According to r2SCAN with semicore states, a Zn atom (bonded to 4 O at 1.95 to 2.04 Å) in low-density amorphous InGaZnO4 (4.75 g/cm³) (pristine structure from quench run 2) (remark: such values missed their lab check; a learned potential made the glass) has a quadrupole coupling C_Q of ⁶⁷Zn of -18.9 MHz.